Simulation summary

Cd4Zn2S3Te3 (P3m1), In substituting for Cd (site 2 of 4), 1 in 12
functional: DFT-r2SCAN
substitution energy: 0.95 eV

Cd4Se3Te (P3m1), Bi_Se (site 1 of 6), site fraction 1/18
functional: DFT-r2SCAN
remark: doubtful: the moment doesn't fit the electron count, so bands are partly filled on this k-mesh
net spin moment of the cell: 0.866 μB
largest spin moment on one atom: 0.257 μB

La2Y3GaSe4 (lanthanum yttrium gallium selenide) (Cm)
functional: N12
density of states within about 0.4 eV of the Fermi level: 0.468 states/eV per atom

Au2CNRh2Sr4 (I4/mmm)
functional: DFT (LDA)
remark: doubtful: it includes the strain energy of another functional's geometry
formation energy: -0.55 eV per atom

intermetallic Li3MgRh4Zn4 (Cm)
functional: HSE12+SOC
computed band gap: 0.00 eV

intermetallic BaAu2Ga2 (I4/mmm)
functional: PET-OMat-S (machine-learned potential)
formation energy: -0.57 eV per atom

InGaAs2 (indium gallium arsenide), slab model of the (110) surface, approximately 8 Å thick
functional: HISS+SOC
electron affinity: 3.72 eV

Ga4S6SeTeTl4 (Cm)
functional: DFT-HSE06
remark: doubtful: it relaxed to a cell whose proportions differ from the given one's by over 8%
volume: 26.1 Å³ per atom